amorphous Si3N4 surface with 4.3 NH2 nm⁻² and 4.3 NH nm⁻², reaction Mo(CO)6 → MoC6O6(NH2)* (in which the surface's Si-N bond parts, with what it took from the surface in brackets) at a full inhibitor layer of pivalic acid (bound by tBuCOOH + NH2* → C5H9O2* + NH3; 3.4 per nm²), less one molecule per cell,, A = 1.16 nm², P = 10 Pa by transition-state theory on r2SCAN+rVV10 (remark: not checked against measurements; its edge-sharing tetrahedra may be unusually reactive; one patch of a glass that a learned potential made; the slab has a lower form; with estimated vibrations) -> log10 of the prefactor of the reaction from the adsorbed state in s⁻¹ (250 °C) 12.2, log10 of the rate constant of the reaction from the adsorbed state in s⁻¹ (250 °C) -10.5
surface step CH2CHC* + O* → CHCHC* + OH* on the (0001) face of cobalt by r2SCAN+rVV10//rev-vdW-DF2 (remark: not checked against measurements) -> reaction energy (each species adsorbed separately) 0.22 eV
sinoite (disilicon dinitride oxide), missing N atom, charge -2, spin 1/2, about C1 symmetry, nucleus: Si with 1 O at 1.63 Å and 3 N at 1.72 to 1.74 Å, 5.13 Å from the atom with the most spin by DD-PBE0 on HSE06 geometries (remark: the isotropic part lacks core polarization) -> isotropic ²⁹Si hyperfine coupling a -39.9 MHz, axial ²⁹Si hyperfine coupling b (A∥ = a + 2b) -1.70 MHz
Ir(111), with a quarter layer of O in fcc hollows (2×2), C atom (in C2H5; bonded to 2 H and C, and to Ir of the surface) of reacted ZnEt2 (split into C2H5Zn (on Ir) and C2H5 (on Ir)), coverage 0.98 per nm² by r2SCAN on r2SCAN+rVV10 geometries (remark: other products may be lower) -> Bader charge of C (ground state) -0.15 e, Bader charge of C (with the core hole, counting its charge) -1.08 e, adsorbate's gain of Bader electrons with the core hole (which overstates the charge transfer) 0.76